Simulation summary

[DFT-HSE06] trigonal dimanganese nitride (space group P-31m, #162), point defect O(N) (site 1 of 2), 1 in 9: total spin moment per cell = 58.74 μB, largest local magnetic moment (spin contribution) = 3.576 μB
[DFT-PBEsol] trigonal intermetallic MgRh3In2 (space group P-3m1, #164), point defect Zn(In), 1 in 12: electronic density of states near the Fermi level (within about 0.4 eV) = 0.311 states/eV per atom
[DFT-r2SCAN] tetragonal intermetallic RuIr3 (space group P4/mmm, #123), point defect Cu(Ir) (next to 8 Ir and 4 Ru), 1 in 24: electronic density of states near the Fermi level (within about 0.4 eV) = 0.894 states/eV per atom
[DFT (LDA)] monoclinic Ca2NiWO6 (calcium nickel tungsten oxide) (space group P21/c, #14), point defect Pt(Ni), 1 in 4 (remark: doubtful: the moment doesn't fit the electron count, so bands are partly filled on this k-mesh): total spin moment per cell = 5.691 μB, largest local magnetic moment (spin contribution) = 1.491 μB
[vdW-DF-cx] monoclinic intermetallic Sc4ZrRh (space group C2/m, #12), (110)-oriented surface, 12.6 Å film: work function φ = 2.35 eV
[DFT-PBEsol] orthorhombic CdZn2Te3 (cadmium zinc telluride) (space group Imm2, #44): electron effective mass = 0.07 m₀
[r²SCAN+SOC] FrNa2Cu3P2 (space group R-3m), Rb substituting for Fr, 1 in 4 (remark: doubtful: it includes the strain energy of another functional's geometry): energy of substitution = -0.07 eV
[HSE06+D3(BJ)] triclinic W3TaS5Se3 (space group P1, #1), neutral point defect V(Se) (site 1 of 3), 24-atom cell: electronic density of states near the Fermi level (within about 0.4 eV) = 0.208 states/eV per atom
[HSEsol] CaLaS2 (calcium lanthanum sulfide), slab model of the (110) surface, about 12 Å thick ({100} on the underlying cubic axes): electronic density of states near the Fermi level (within about 0.2 eV) = 0.265 states/eV per atom
[optPBE-vdW] monoclinic intermetallic Pt4NiCu5 (space group C2/m, #12), (110)-oriented surface, 10.9 Å film: electronic density of states near the Fermi level (within about 0.2 eV) = 0.864 states/eV per atom, spin polarisation in the vicinity of the Fermi level = -19.22 %, largest local magnetic moment (spin contribution) = 0.431 μB
[DFT (LDA)] hexagonal CaCu2Ge (calcium copper germanide) (space group P63/mmc, #194), neutral point defect B(i), 32-atom cell: electronic density of states near the Fermi level (within about 0.4 eV) = 0.358 states/eV per atom
[DFT-PBEsol] tetragonal Ba2SrMgO (barium strontium magnesium oxide) (space group P4/mmm, #123), point defect Y(Ba), 1 in 12: electronic density of states near the Fermi level (within about 0.4 eV) = 0.783 states/eV per atom